rev-vdW-DF2//r²SCAN+rVV10 gives the reaction N-H* + N-Zr(C5H5)(NMe2)2* → (N)2Zr(C5H5)(NMe2)* + HNMe2 (later ligand exchange; following N-H* + ZrCp(NMe2)3 → N-Zr(C5H5)(NMe2)2* + HNMe2; the grafted Zr is bonded to one NH of the surface) on β-Si3N4(0001) with 6.0 NH2 and 6.0 NH per nm² (1.50 nm² cell) (remark: not checked against measurements; may be largely strain) an energy of reaction including desorption of the gaseous product of 0.31 eV, a reaction energy with the products still adsorbed of -0.11 eV and a gaseous product desorption energy of 0.42 eV.
r²SCAN-D4/SMD//B3LYP-D4 predicts that the aqueous cleavage of the Si-O bond of Si(CH3)2(OH)-OSi(OH)3 (a cluster model of a low-k organosilicate) by HF with HCl (3 further explicit waters, etchant at 1 mol/L, its parts already together, an alternative to the lowest path found, associative path) (remark: this method missed its lab check) has an effective activation Gibbs energy at 25 °C (maximum rise above the lowest preceding minimum, reactants included) of 67.4 kJ mol⁻¹.
r²SCAN+rVV10 predicts that a loss peak (mostly the O-H stretch of weakly hydrogen-bonded OH bonded to two Hf) in the infrared difference spectrum (after less before, reacting groups only, field normal to the surface, 20 cm-1 line width) of the step O-H* + O-HfCl3* → (O)2HfCl2* + HCl (earlier: HfCl4 binds at O-H and loses Cl as HCl; one surface proton had also moved) on hydroxylated m-HfO2(001) (7.6 μ-OH per nm²) (cell area 1.1 nm²) (remark: such values missed their lab check in r2SCAN+rVV10; the product may have lower forms) has a ν̃_harm of 3731 1/cm.
HSE06 on r²SCAN geometries gives an ordered alloy with carbon at a site fraction x = 1/16 on the germanium sublattice of germanium (space group Fd-3m) (Ge15C (F-43m), uncharged cell, stretched in the [111] direction with all other strains free to relax) (remark: on a coarse k-mesh that may miss the band edges) a band gap at the r2SCAN peak stress (highest occupied to lowest unoccupied level, zero if the solute adds carriers) of 0.00 eV.
DFT (r2SCAN) gives the complex formed by an oxygen self-interstitial and a substitutional silicon impurity at the hafnium site (O_i–Si_Hf) in hafnium zirconate (space group Pc) (polar orthorhombic phase, Hf and Zr in alternate (001) planes, charge -2, at a 3-fold site of O, C1 symmetry, local vibrational mode: the 2nd highest of 3 found about its light atoms, mainly a stretch of O-Si) (remark: may lie within the host's longitudinal optical band) a modal KE fraction (O neighbour, 1.67 Å from defect Si) of 0.31, a KE(defect Si)/KE(mode) of 0.28, a modal KE fraction (O neighbour, 1.69 Å from defect Si) of 0.08, a fraction of the mode's kinetic energy on a nearby O atom of 0.06 and a KE(defect O)/KE(mode) of 0.03.
transition-state theory with Eckart tunneling on ωB97M-V//ωB97X-D3(BJ) gives the vapor-phase protolysis CrO2Cl2 + CH3CH(CH3)OH -> CrO2(CH3CH(CH3)O)Cl + HCl (remark: this method missed its lab check on rates) a decadic logarithm of the fraction of reactive collisions in the infinite-pressure limit at 100 °C of -13.0, a decadic logarithm of the fraction of reactive collisions in the infinite-pressure limit at 200 °C of -11.6, a decadic logarithm of the fraction of reactive collisions in the infinite-pressure limit at 300 °C of -10.7 and a decadic logarithm of the fraction of reactive collisions in the infinite-pressure limit at 400 °C of -10.0.
r²SCAN+rVV10 on rev-vdW-DF2 geometries gives an ordered monolayer of the phosphonic acid C10H6F17O3P (R-PO(OH)2 → RPO3* + H2, R = 1H,1H,2H,2H-perfluorodecyl) on bare Co(0001) (remark: not checked against measurements; a small difference, which magnifies errors) a reaction energy per additional molecule as coverage goes from 2.72 to 3.17 nm⁻² (negative if favourable) of -4.5 eV and a reaction energy per additional molecule as coverage goes from 3.17 to 3.81 nm⁻² (negative if favourable) of -2.6 eV.
HISS predicts that the complex formed by a substitutional vanadium impurity at the silicon site and a substitutional gallium impurity at the silicon site in 4H-carborundum (Si_h–Si_k site pair, M(q = -1) = 1 μ_B, M(q = -2) = 2 μ_B) (remark: the pair isn't bound at some charges) has a ΔQ (-1/-2) of 0.69 amu^½ Å and a largest single-atom relaxation between charge states -1 and -2 of 0.08 Å.
HSE06 ΔSCF on r²SCAN+rVV10 geometries gives an O atom (in C4FeO4; bonded to C; 3.8 Å above the adsorbate-free surface's top heavy atom; one of 2 alike) of the adsorbed product of the step Fe(CO)5 → Fe(CO)4* + CO on hydroxylated alpha-phase Al2O3 (0001) with 15.3 × 10¹⁴ bridging OH groups per cm² (at a coverage of 0.73/nm²) (remark: not checked against measurements; the product may have lower forms; less sure, as electrons probably drifted into a level that the hole pulls down) an O 1s BE shift from the 5-atom average of O bonded to C in gas-phase Fe(CO)5 of -2.65 eV.
LAK on r²SCAN geometries predicts that an In atom (neighbours O at 2.13, 2.13, 2.16, 2.16, 2.29 and 2.43 Å; nearest metal Ga at 3.02 Å; 3.85 Å from the defect) at an O vacancy (charge +1; the missing O was bonded to 2 In and 1 Ga; nearest metals In at 2.0 Å, Ga at 2.0 Å, In at 2.0 Å, In at 3.5 Å and In at 3.9 Å) in amorphous In-Ga-O with In:Ga = 2:1 (remark: a learned potential made the glass; the structure isn't a minimum in HSE06; it may ionize in a larger cell; this form is never the stable one in HSE06) has an integrated s spin density within the atom's PAW sphere of 0.003 electrons, a p spin population ρ_p inside the atom's PAW sphere of 0.000 electrons and a d-projected spin population within the atomic PAW sphere of 0.001 electrons.
HSE06 on r²SCAN geometries gives an O atom (bonded to 3 Ga; 3.96 Å from the defect) at an O vacancy with one H 3.4 Å away (charge +1; as H on metal; the missing O was bonded to 2 Ga and 1 Zn; the metals nearest to the vacant site are Ga at 1.7 Å, Ga at 2.0 Å, Zn at 2.1 Å, Ga at 3.3 Å and Zn at 3.4 Å) in amorphous Ga-Zn-O with Ga:Zn = 2:1 (remark: such values missed their lab check; a learned potential made the glass) a ¹⁷O quadrupolar coupling constant C_Q of 6.46 MHz.
r²SCAN ΔSCF on r²SCAN+rVV10 geometries gives an N atom (in C8H24N4Ta; bonded to 2 C and Ta) of the adsorbed product of the step Ta(NMe2)5 → Ta(NMe2)4* + NMe2* on pristine molybdenum (110) substrate (at a coverage of 0.89/nm²) (remark: not checked against measurements; the product may have lower forms; the hole is probably overscreened in this small cell; a charge-transfer final state, so the main line may lie higher) a core-level N 1s binding-energy shift (relative to N bonded to 2 C and Ta in gaseous Ta(NMe2)5, a mean over 5 such atoms, after adding the adsorbate-free surface's work function) of 0.37 eV and a final-state (screening) part of the N 1s shift (relative to N bonded to 2 C and Ta in gaseous Ta(NMe2)5, a mean over 5 such atoms, after adding the adsorbate-free surface's work function) of -1.67 eV.
RPBE//r²SCAN+rVV10 gives the removal of one surface atom as CCl2(g) on originally adsorbate-free diamond(100) with rows of non-buckled dimers in 2×1 order, with 4.0 Cl nm⁻² added by adsorption (1.01 nm² surface cell) (remark: not checked against measurements; an upper bound; r2SCAN+rVV10's magnetism here may be an artefact) a lowest-energy removal cost among the sites examined, any ligands taken off the surface of 7.56 eV.
r²SCAN+rVV10 gives O3/GaN(10-10) with Ga–F capping on every top Ga and N–H capping on every top N (not dissociated, surface concentration 1.01E14 cm-2) a net Bader charge of the adsorbate of 0.00 e and a vacuum level shift upon adsorption of -0.35 eV.
harmonic transition-state theory on r²SCAN+rVV10//rev-vdW-DF2 gives cleavage of MoF5* into MoF4* + F* on a Mo3Si(110) slab terminated by Si and pre-covered by 3.0 N(CH3)2 per nm² (surface cell area 1.35 nm²) (remark: the same calculation in rev-vdW-DF2 missed its lab check on clean surfaces' barriers; the layer rearranges into a higher form than its reference, and a lower one may exist; may be too fast, as any rise to the separated fragments isn't counted) a log₁₀ of the forward rate constant k_f (s⁻¹) at 200 °C of 8.0, a log₁₀ of the forward rate constant k_f (s⁻¹) at 300 °C of 8.9, a log₁₀ of the forward rate constant k_f (s⁻¹) at 400 °C of 9.5 and a decadic logarithm of the reactive sticking coefficient at 300 °C in the absence of blocking by the layer of 0.0.
RPBE//rev-vdW-DF2 predicts that Hf(NH)Cl3* dissociation to Hf(NH)Cl2* + Cl* on the HfN(100) surface exposing both Hf and N (remark: this method puts whole depositions too far uphill) has a reaction energy E_rxn, non-interacting separate adsorbates of 0.51 eV.
r²SCAN+rVV10 gives EtSH adsorbed on α-cristobalite SiO2(101) with 4.9 Si-H per nm² (not dissociated, surface concentration 0.61E14 cm-2) (remark: not checked against measurements) an adsorption energy, negative when adsorption is favourable of -0.32 eV.
HSE06+rVV10 on r²SCAN+rVV10 geometries gives single Ta atom on S-deficient freestanding monolayer 1T-SnS2, with a closest pair of S atoms removed from the top and bottom surfaces (remark: not checked against measurements; a lower state that displaces an atom of the sheet isn't counted) a trans-sheet penetration energy barrier measured from the deepest adsorption or binding site of 1.33 eV.
DFT (r2SCAN) predicts that Al-for-Co substitution at the CSL interface of B20 CoSi(001) and TiN(111) (N-terminated) (solute on an Co site 0.8 Å from the interface, one per 1.15 nm², 6:15 cell match, 0° rotation, TiN strain 1.5% and -2.4%) (remark: not checked against measurements; an idealized interface, with no sites tried inside the TiN; r2SCAN probably overstates its magnetism; may not be fully relaxed; the host has moments that may be an artifact; the interface was relaxed in a higher electronic state) has a solute binding energy relative to a substitutional site in bulk CoSi, negative if bound of -2.03 eV.
harmonic transition-state theory on optB88-vdW//rev-vdW-DF2 gives the reaction HCOOH* → COOH* + H* on Ir(211) precovered with 1.6 hfac per nm² (1.82 nm² cell, hfac: hexafluoroacetylacetonate) (remark: the same calculation in rev-vdW-DF2 missed its lab check on clean surfaces' barriers; the barrier may be too high, as the path starts above the reactants' lowest state; the path may rise further; only an estimate, as no saddle converged) a log₁₀ of the forward rate constant k_f (s⁻¹) at 200 °C of 6.8, a log₁₀ of the forward rate constant k_f (s⁻¹) at 300 °C of 7.8, a log₁₀ of the forward rate constant k_f (s⁻¹) at 400 °C of 8.4 and a log10 of the backward rate constant in site⁻¹ s⁻¹ at 300 °C and unit coverages of 0.7.
r²SCAN+rVV10 predicts that the band of the bend of SiH bonded to three Si (4 modes per cell) at the reacting site after the step PH3(g) → PH2* + H* (at two bonded surface atoms (bare Ge and bare Ge)) on otherwise hydrogen-terminated Si(110) surface (cell area 1.3 nm²) (remark: the product may have lower forms) has a harmonic vibrational frequency (intensity-weighted average) of 633 1/cm and a harmonic wavenumber after deuteration (H → D) of 472 1/cm.
rev-vdW-DF2 gives one Sc atom filling a single Ta vacancy 4.2 Å beneath the Si-terminated (10-12) facet of TaSi2 a signed vertical distance of Sc above the clean slab's top atoms of -4.14 Å, an off-site relaxation distance of scandium of 0.02 Å, a Sc–Si nearest-neighbour distance of 2.62 Å, a Sc–Ta nearest-neighbour distance of 3.19 Å, a Bader charge on Sc of 1.25 e and a max. host atom displacement of 0.05 Å.
r²SCAN molecular dynamics gives the recoil ejection of S from the surface of initially bare Cu(111), then modified (added S: 13.7 per nm²) (kick along the outward normal to the S atom, which has 4 S-Cu bonds to the surface and is outermost, 0.66 nm² cell at 0 K) (remark: this method missed its lab check on differences between elements' cohesive energies; from the kinematics of one elastic head-on hit from behind, so not a sputtering threshold) a minimum He ion energy needed to transfer the threshold recoil energy of 18.5 eV, a minimum Ne ion energy needed to transfer the threshold recoil energy of 7.69 eV, a minimum Ar ion energy needed to transfer the threshold recoil energy of 7.39 eV, a minimum Kr ion energy needed to transfer the threshold recoil energy of 9.11 eV, a minimum Xe ion energy needed to transfer the threshold recoil energy of 11.6 eV and a threshold electron energy for knock-on ejection of 97.3 keV.
r²SCAN ΔSCF on r²SCAN+rVV10 geometries gives an O atom (in C2H3O2; bonded to C, and to La of the surface; accepting an H bond from O; one of 2 alike) of reacted acetic acid (split into C2H3O2 (on La) and H (on O)) on hydroxylated h-La2O3(0001) with 10.0 OH nm⁻² (at a coverage of 0.83/nm²) (remark: not checked against measurements; one of several forms of this termination; the surface is metastable, as it has a lower form; other products may be lower; a little less sure, as it converged slowly) an O 1s XPS chemical shift referenced to the O atom bonded to C in the free AcOH molecule of -2.84 eV and a final-state effect on the O 1s core-electron binding energy shift from O bonded to C in gaseous AcOH of -1.78 eV.
PBEsol on rescaled r²SCAN geometries predicts that sulfur at an interstitial site (S_i) in titanium disilicide (space group Fddd) (alternative low-energy site, S kicks out a host Si atom and occupies its site, coordinated by 5 Ti and 7 Si, 0.06 Å from the nearest ideal Si position, with host Si displaced off-lattice) (remark: not checked against measurements; the lowest interstitial has a host atom off its site, which may take a high barrier to reach) has a relative energy E_rel with respect to the site most favoured by r2SCAN (S with 5 Ti and 4 Si neighbours, host Si pushed off its lattice site, no zero-point correction) of 0.06 eV.
ωB97M-V/SMD//B3LYP-D4 with no outer waters predicts that aqueous [In(C3H4N2)2(OH)(H2O)3]²⁺ (octahedral, singlet, ligand bound by 2 ring N, protonated at ring N ×2; ligand, in any protonation state: imidazole) has a lowest Wiberg bond order from In to the ligand's ring N of 0.39, a highest Wiberg bond order from In to the ligand's ring N of 0.41, a bond order between indium and coordinated OH⁻ from Wiberg analysis of 0.59, an In–O_w Wiberg bond index (min) of 0.25 and a highest Wiberg bond index (WBI) between In and a coordinated water molecule of 0.26.
hybrid DFT (HSE06) gives interstitial H in amorphous Sn-Zn oxide (Sn:Zn = 1:1) (mean over sites) (remark: a learned potential made the glass; not checked against measurements; in r2SCAN it would probably ionise first at some sites) a lowest barrier for a single H hop between metal atoms, charge state -1 of 0.96 eV.
DD-RSH-CAM gives interstitial Fe in Si2CN4 (space group Aea2) (remark: a lower state may be missing; less sure for a partly filled d or f shell; this method missed its lab check) a (2+/+) defect level above the top of the valence band of 3.78 eV, a (2+/+) defect level below the bottom of the conduction band of 3.68 eV, a (+/−) defect level above the top of the valence band of 4.79 eV and a (+/−) defect level below the bottom of the conduction band of 2.66 eV.
r²SCAN ΔSCF predicts that an In atom (neighbours O at 2.05, 2.09, 2.15 and 2.18 Å; H at 1.81 Å; nearest metal Zn at 3.08 Å; 1.81 Å from the defect) at interstitial H (charge -1; as H on metal; nearest metals In at 1.8 Å, In at 1.9 Å, In at 3.1 Å, In at 3.3 Å and Ga at 3.4 Å) in amorphous phase of In-Ga-Zn-O with 3:1:1 cation stoichiometry (remark: not checked against measurements; a learned potential made the glass; usually not the lowest form at this charge; without the cell's charged background, about 0.2 eV higher per unit of positive charge) has an In 3d XPS binding energy shift vs. the mean over In atoms in the defect-free film of -0.31 eV.
G0W0@ωB97X-D3(BJ)//ωB97X-D3(BJ) gives gaseous styrene a negative of the energy of occupied level 7 relative to vacuum, counted from the highest, degenerate levels grouped of 14.2 eV, a negative of the energy of occupied level 8 relative to vacuum, counted from the highest, degenerate levels grouped of 14.5 eV, a negative of the energy of occupied level 9 relative to vacuum, counted from the highest, degenerate levels grouped of 15.0 eV, a negative of the energy of occupied level 10 relative to vacuum, counted from the highest, degenerate levels grouped of 15.5 eV, a negative of the energy of occupied level 11 relative to vacuum, counted from the highest, degenerate levels grouped of 16.0 eV and a negative of the energy of occupied level 12 relative to vacuum, counted from the highest, degenerate levels grouped of 17.2 eV.
optB88-vdW//rev-vdW-DF2 gives SiH2I adsorbed on Ni/Si-terminated NiSi(111) precovered with 0.6 iPr-dad per nm² (1.54 nm² cell, iPr-dad: 1,4-diisopropyl-1,4-diazabutadiene) (remark: the same calculation in rev-vdW-DF2 missed its lab check on clean surfaces) a ΔE_f (vs. SiH4(g), HI(g), H2(g)) of -1.98 eV.
RPBE//rev-vdW-DF2 predicts that AlClI3* → AlClI2* + I* on θ-CuAl2(101) (Al/Cu-terminated) has a forward barrier E_a,fwd, referenced to the adsorbed reactant of 0.33 eV.